Cu2Sc2O5 in Pna21 by HSE → sizes of the largest moments within atomic spheres (Cu) 0.72 μB, sizes of the largest moments within atomic spheres (O) 0.15 μB
ScCeNaCl6 in C2/c by HSE → sizes of the largest moments within atomic spheres (Ce) 1.10 μB, sizes of the largest moments within atomic spheres (Sc) 0.48 μB